Within r²SCAN, the (001) surface of SnO2 in Pnma (16.9 Å film) is found to have an E_vac − E_CBM of 6.4 eV. In the lab, SnO2 (P42/mnm) shows an electron affinity of 4.8 eV. Within r²SCAN, a BaAuZnIn(11-20) slab in R3m, no. 160 (4.5 Å slab) is found to have an E_vac − E_CBM of 3.3 eV. Within GGA-PBEsol, the (100) surface of YTaO4 in Pmn21 (10.6 Å film) (remark: doubtful: the cells may differ in a second way, such as a distortion that only some of them made, so their differences needn't come from the stated change) is found to have an E_vac − E_CBM of 3.0 eV. a BeZnSe2(010) slab in Pmc21, no. 26 (6.6 Å slab) was studied in GGA-PBEsol, where its E_vac − E_CBM equals 3.2 eV. Within HISS, the (110) surface of FrPbSb in C2/m (8.6 Å film) is found to have an E_vac − E_CBM of 3.0 eV. Within GGA-PBEsol, a film, in (001) orientation, of strontium sulfide (thickness of about 15 Å, with substitution of the outermost Sr by Cd) is found to have an E_vac − E_CBM of 5.6 eV. Within HSE, the (010) surface of Hg3STe2 in Imm2 (6.7 Å film) is found to have an E_vac − E_CBM of 4.0 eV. Sb_Se in a sheet of Ga4TeSeS2 (site fraction 1/4) was studied in r2SCAN+D4 (remark: doubtful), where its E_vac − E_CBM equals 5.2 eV. A sheet of Bi3Sb3S4Te5 in P1 (2 layers) was studied in LDA (remark: doubtful), where its E_vac − E_CBM equals 4.6 eV. an ordered AgCl0.5Br0.5(100) slab in Fmm2, no. 42 (11.2 Å slab) was studied in mTASK, where its E_vac − E_CBM equals 2.7 eV. Within rVV10, an atomically thin sheet of TlGeF2Br in P21/m, no. 11 (1 layer thick) (remark: doubtful: the cell may not be fully relaxed) is found to have an E_vac − E_CBM of 3.0 eV. The (010) surface of Ga5AlN3Sb3 in Cm (16.7 Å film) was studied in GGA-PBEsol, where its E_vac − E_CBM equals 4.1 eV. an InGa4P4As(010) slab in Cm, no. 8 (5.9 Å slab) was studied in GGA-PBEsol, where its E_vac − E_CBM equals 5.0 eV. an In5NP4(11-20) slab in R3m, no. 160 (8.1 Å slab) was studied in GGA-PBEsol, where its E_vac − E_CBM equals 4.4 eV. a CuIn2PSe2(100) slab in I-4m2, no. 119 (8.2 Å slab) was studied in HSE, where its E_vac − E_CBM equals 4.3 eV. Within r²SCAN, a CeY3S6(010) slab in P21/m, no. 11 (3.9 Å slab) is found to have an E_vac − E_CBM of 3.6 eV.